Calculated properties

Mg3Ti2Ru (P4/mmm)
functional: DFT (LDA)
volume: 17.7 Å³ per atom